Computed values

## transition state of the gas-phase reaction MoH2Cp2 + SiH(NH2)3 → MoH3Cp + Si(NH2)3(cyclo[CHCHCHCHCH]), singlet path; second reactant: a molecular model of a hydride on nitride; surface modeled: silicon nitride
ωB97X-D3(BJ) results
remark: another of the model's groups binds in the highest saddle, which may lie too low
Mo-C distance (breaking bond): 2.39 Å
Mo-C Mayer bond order (breaking bond): 0.42
Si-H distance (breaking bond): 1.63 Å
Si-H Mayer bond order (breaking bond): 0.49
Mo-H distance (forming bond): 1.79 Å
Mo-H Mayer bond order (forming bond): 0.43

## reactant complex of the gas-phase protolysis MoH2(EtCp)2 + HCl → MoH2(EtCp)Cl + EtCpH, singlet; EtCpH: 1-ethylcyclopentadiene
ωB97X-D3(BJ) results
Mo-C distance (bond that the reaction breaks): 2.23 Å
Mo-C Mayer bond order (bond that the reaction breaks): 2.41
H-Cl distance (bond that the reaction breaks): 1.32 Å
H-Cl Mayer bond order (bond that the reaction breaks): 0.86
Mo-Cl distance (bond that the reaction forms): 3.91 Å
Mo-Cl Mayer bond order (bond that the reaction forms): 0.04

## gas-phase ligand exchange MoCp2Cl2 + AlH3 → MoHCpCl2 + AlH2Cp
ωB97X-D3(BJ) results
Mo-C distance (reacting bond in the first reactant): 2.22 Å
Mo-C Mayer bond order (reacting bond in the first reactant): 2.61
Hirshfeld charge on the Mo in the first reactant: 0.50 e
Al-H distance (reacting bond in the second reactant): 1.59 Å
Al-H Mayer bond order (reacting bond in the second reactant): 0.95
Hirshfeld charge on the Al in the second reactant: 0.49 e